PBE0@PBE gives ordered In0.25Ga0.75Se0.5S0.5 (space group P3m1, trigonal) (ε_[1-100] = +1.5%, uniaxial) a theoretical VBM–CBM gap of 2.25 eV.